Calculated properties

YMn2Ga2C (space group P4/mmm) (-3% axial strain along [100] at fixed cross-section) was studied in DFT-PBEsol, where its calculated energy gap equals 0.0 eV.

Within TASK, Ti3Pt3Ge2Si (space group I-4m2) is found to have a hole effective mass (harmonic mean over directions) of 0.597 m_0.